* tetragonal MgCdSi₂As₄ [No. 82]: r2SCAN max. thickness-shear k² 0.3 %, thin-film piezo coefficient e31f (max.) 0.12 C/m2, max. energy harvesting FoM 0.1 GPa
* TaPtTe5 [Cmcm], holes: r2SCAN with spin–orbit coupling (remark: The undoped crystal's own electrons and holes change the coefficient by 10 μV/K or more up to 10²¹ per cm³ at 300 K, up to 10²¹ at 600 K and up to 10²¹ at 900 K, and the second set's often at heavier doping and lower temperature too. Those values, of which some even have their sign reversed, hang on the overlap, and on giving electrons and holes the same relaxation time. r2SCAN can close a real gap) (S²σ/τ)_max at T = 300 K 0.28 ×10¹⁰ W/(m K² s), (S²σ/τ)_max at T = 600 K 0.74 ×10¹⁰ W/(m K² s), (S²σ/τ)_max at T = 900 K 1.2 ×10¹⁰ W/(m K² s)
* monoclinic MgCdTe₂ [No. 6]: r2SCAN+rVV10 and r2SCAN centre wavenumber of the strongest Raman band 115 cm⁻¹, area fraction of the most intense Raman line in per cent 34, Raman scattering efficiency S of the strongest mode 880 ×10⁻⁹ per cm per sr, Raman scattering efficiency integrated over the whole spectrum 2600 ×10⁻⁹ per cm per sr, average electronic dielectric constant 5.92
* wolframite-type InTaO₄, at 600 kelvin: r2SCAN lattice component of thermal conductivity (κl) 6.1 W/m·K, lattice thermal conductivity κ_pure of isotopically pure material 6.1 W/m·K, lattice thermal conductivity including grain-boundary scattering (100 nm grains) 4.5 W/m·K, thermal diffusivity due to phonons 1.9 mm²/s, ρc_v 3.16 MJ/(m³ K), heat-capacity-weighted anharmonic phonon linewidth as a percentage of frequency 3.3